Crystal; Space group; System; Method; Remark; Result
Y4CGa2; I4/mmm; -; PBEsol; -; formation energy per atom -0.5 eV/atom
ordered CdS0.8Se0.2; I4/m; [001] axis strained by +2%, remaining dimensions unchanged; HSE06; -; "computed direct band gap 1.267 eV; median photon energy of the optical transitions 5.276 eV"
D022 VPd3; -; -; r2SCAN; not the ground state; formation energy per atom -0.3 eV/atom
TaCoNi; Cmcm; -; LDA; -; electronic DOS in a window of about ±0.2 eV centered on the Fermi energy 0.745 states/eV per atom
BaSbO3; C2/m; +0.75% axial strain in the [001] direction; HSE06; -; "maximum first-shell Sb–neighbour separation r_max 2.250 Å; average transverse strain -0.222 %"
Ca4CoNi3Ga8; Cm; -; PBEsol; -; formation energy per atom -0.5 eV/atom
Co4Ru3Al; Cm; on the lattice of Co4Cu3Al; LDA; -; "electronic DOS in a window of about ±0.2 eV centered on the Fermi energy 1.236 states/eV per atom; spin polarisation in the vicinity of the Fermi level -7.73 %; maximum local spin moment 0.963 μB"
BaRh3Zn2; P6/mmm; -1.2% biaxial strain in the (0001) plane; HSE06; -; "E_strain 3.101 meV/atom; average in-plane normal stress (+ tensile, − compressive) -2.402 GPa"